## HfGeO$_4$ (I4$_1$/amd), (100) surface plane
HSE06, as a correction to r2SCAN results
E$_{vac}$ − E$_C$ (HSE06): 2.78 eV
HSE06-calculated ionization energy (IE): 9.07 eV

## Ba$_4$Nb$_2$O$_9$ (P6$_3$/m), (0001) surface plane
HSE06, as a correction to r2SCAN results
E$_{vac}$ − E$_C$ (HSE06): -1.06 eV
HSE06 E$_{vac}$ − E$_{VBM}$ at the most stable surface: 4.16 eV

## orthorhombic perovskite LaGaO$_3$, (121) surface plane
HSE06, as a correction to r2SCAN results
E$_{vac}$ − E$_C$ (HSE06): 2.00 eV
HSE06-calculated ionization energy (IE): 7.46 eV

## perovskite GdScO$_3$, (100) surface plane
HSE06, as a correction to r2SCAN results
remark: edges about 0.3 eV deeper on a face of like energy
E$_{vac}$ − E$_C$ (HSE06): 0.88 eV
HSE06-calculated ionization energy (IE): 7.06 eV

## BiMg2VO6 (Cmcm), (130) surface
HSE06, as a correction to r2SCAN results
E$_{vac}$ − E$_C$ (HSE06): 2.61 eV
HSE06-calculated ionization energy (IE): 7.35 eV

## LiAg$_3$O$_2$ (Ibam), (110) surface plane
HSE06, as a correction to r2SCAN results
remark: from the mean of two faces 0.5 eV apart
E$_{vac}$ − E$_C$ (HSE06): 3.69 eV
HSE06 E$_{vac}$ − E$_{VBM}$ at the most stable surface: 5.56 eV

## Pb$_2$ScSbO$_6$ (Imm2), (010) surface plane
HSE06, as a correction to r2SCAN results
remark: about 0.3 eV more on a face of like energy; the crystal distorts in a learned potential
E$_{vac}$ − E$_C$ (HSE06): 2.02 eV
HSE06 E$_{vac}$ − E$_{VBM}$ at the most stable surface: 6.01 eV

## NdCrO3 (Pnma), (121) surface
HSE06, as a correction to r2SCAN results
remark: 4f levels left out
E$_{vac}$ − E$_C$ (HSE06): 2.12 eV
HSE06-calculated ionization energy (IE): 6.52 eV